Simulation summary

PBEsol predicts that diffusion of magnesium along the Σ5 (210)[001] symmetrical tilt grain boundary in body-centered cubic molybdenum (remark: the same calculation in r2SCAN missed its lab check) has a segregation energy from its most stable site in bulk Mo (negative if bound) of -0.53 eV.